Simulation summary

Compound	System	Theory	Remark	Initial-state Zn 1s binding-energy shift (relative to its element's mean in the defect-free film) [eV]	Initial-state Zn 1s binding-energy shift (relative to the same atom without the defect) [eV]
a-In-Zn-O (cation ratio In:Zn = 1:2)	Zn atom (neighbours O at 1.93, 1.99, 2.15 and 2.38 Å; H at 1.68 Å; nearest metal Zn at 2.62 Å; 1.68 Å from the defect) at an O vacancy holding two H (charge 0; as two H on metals; the missing O was bonded to 2 In and 2 Zn; nearest metals In at 2.1 Å, Zn at 2.2 Å, Zn at 2.4 Å, In at 2.8 Å and Zn at 3.0 Å)	r2SCAN	not checked against measurements; a learned potential made the glass; includes a lasting rearrangement of the glass; with the core hole its sign may differ	0.50	0.47